Computed values

| Formula | Symmetry | Case | Theory | Remark | Static dielectric constant |
|---|---|---|---|---|---|
| Ag2Al2Se2TeS | P1 | at 4 GPa | r2SCAN | - | 8.8 |
| K2CaSn2S4 | C2/m | +2.4% biaxial strain in the (100) plane | PBEsol | doubtful | 16.7 |